Simulation summary

Compound & Symmetry & System & Method & Remark & Result \\
\hline
Gd3Y3Fe23 & R3m & - & DFT (r2SCAN) & - & formation energy from the elements -0.02 eV/atom \\
Hf6Rh7Al16 & Fm-3m & neutral V_Al & DFT (r2SCAN) & - & vacancy-induced change in total magnetic moment 0.00 μ_B \\
YAg3Cl6 & R-3 & - & DFT (r2SCAN) & - & formation energy from the elements -1.43 eV/atom \\
Sc4Ti3SnO14 & R-3m & - & an optimally tuned hybrid (PBE-based, with a spin-orbit correction) & - & calculated direct–fundamental bandgap difference (optimally tuned hybrid functional) 0.00 eV \\
CdGeN2 & Pna21 & - & DFT (r2SCAN) & - & crystal density 6.74 g/cm³; formation energy ΔEcp relative to the most competing phases -7 meV per atom; atomisation energy per atom 3.74 eV/atom \\
(10-10)-oriented Li2IrSi3 surface & P6_3/mmc & - & RPBE & on (10−10), next to Li and Si, at a higher saddle than the lowest, with the bond at 1.55 Å & RPBE energy of the N2 dissociation transition state relative to the gas-phase molecule and clean surface 2.367 eV \\
α-NaAlO2 & R-3m & - & r²SCAN+rVV10 & - & mean atomic volume 9.3 Å³/atom \\
calcium titanium oxide (CaTiO3) & P6_3/mmc & - & DFT (r2SCAN) & - & net magnetic moment μ 0.00 Bohr magnetons per atom \\
Cu12Sb3AsS16 & Amm2 & - & hybrid DFT (HSE06) & - & formation energy E_f of the most favorable swap defect between two different elements -0.04 eV \\
(10-11)-oriented Cu3Pd13S7 surface & R3m & - & RPBE & - & surface energy per unit area 0.67 J/m^2 \\
(001)-oriented Ba2CaPt4Bi4 surface & Immm & - & DFT (r2SCAN) & - & WF 3.07 eV \\
alpha-cristobalite GeO2 & P41212 & F on O's site & the study of a defect in HSE06 (with r²SCAN's lattice and size correction) & - & HSE06 donor charge transition level below the conduction band minimum 1.59 eV; HSE06 acceptor ionisation energy of the defect, measured from the top of the valence band 3.94 eV; deepest defect energy level above the VBM or below the CBM, whichever is closer (DFT-HSE06) 1.59 eV \\
(10-10)-oriented Er3CuAl3Si2 surface & P-62m & - & DFT (LDA) & - & surface energy per unit area 1.53 J/m^2 \\
NaMoO3 & P21/c & - & r²SCAN+U & - & site magnetic moment (max.) 0.61 μ_B; spontaneous magnetization 0.00 T; Fermi-level spin polarization magnitude 0.00 %; energy gain of the FM state over the most stable alternative spin configuration -25 meV per magnetic atom \\
MgGa2GeN4 & I-42m & - & DFT (r2SCAN) & - & formation energy from the elements -0.67 eV/atom \\
Tb2In3Sn3 & Pmmm & - & r²SCAN+rVV10 & - & elongation of the equilibrium crystal shape 1.01; equilibrium morphology flatness 1.011; Wulff-averaged surface energy 0.74 J/m^2; nanoparticle formation energy (size 5 nm) -0.386 eV/atom; Wulff shape sphericity Ψ 0.91 \\